{"formula": "orthorhombic CsSrCl3", "sg": "No. 63", "case": "ε_biax = +1.5% in the (100) plane", "xc": "DFT (PBEsol)", "longest Cl–X distance (X = first-shell neighbor) [Å]": 2.891, "εzz (z normal to the (100) plane) [%]": -0.891}